Within r²SCAN, ordered Ba0.5Sr0.5WO4 (space group I-4) is found to have a formation energy of -2.87 eV/atom.
Within rMS-RPBEl, ordered W0.5Mo0.5Pt (space group I4/mmm) is found to have a formation energy of -0.28 eV/atom.
Cu3Ag (space group I4/mmm) was studied in PET-MAD-S 1.6 (machine-learned potential), where its formation energy equals 0.09 eV/atom.
MgB2SiO6 (space group R-3) was studied in RPA@r2SCAN, where its formation energy equals -2.84 eV/atom.
ordered W0.5Mo0.5GeSi (space group Amm2) was studied in HSE (remark: doubtful: it includes the strain energy of another functional's geometry), where its formation energy equals -0.24 eV/atom.
Within GGA-PBEsol, Ga2AlP2As (space group P3m1) is found to have a formation energy of -0.41 eV/atom.
Within r²SCAN, HfVTi2S8 (space group P3m1) (remark: doubtful: it includes the strain energy of another functional's geometry) is found to have a formation energy of -1.44 eV/atom.
ordered Pb2Cd0.5Hg0.5S2Se (space group P1) was studied in r²SCAN, where its formation energy equals -0.58 eV/atom.
Within AM05, Hg2SnPbAs4 (space group I-42m) is found to have a formation energy of 0.06 eV/atom.
KLu2NbO6 (space group R3) was studied in r2SCAN+D3(BJ) (remark: doubtful: it includes the strain energy of another functional's geometry), where its formation energy equals -3.27 eV/atom.
1T-GeTe2 (space group P-3m1) was studied in HSE (remark: doubtful: it includes the strain energy of another functional's geometry), where its formation energy equals 0.13 eV/atom.
ordered Al0.5In0.25Ga0.25P0.25Sb0.75 (space group Amm2) was studied in HSE, where its formation energy equals -0.23 eV/atom.